cyclic surface species cyclo[C(CH$_3$)CH$_2$CH$_2$CH$_2$CH$_2$] on the mixed hafnium/nitrogen-terminated HfN(100) face; rev-vdW-DF2; shortest bond from adsorbate C to surface Hf 2.37 Å; longest C-C bond length within the adsorbate 1.55 Å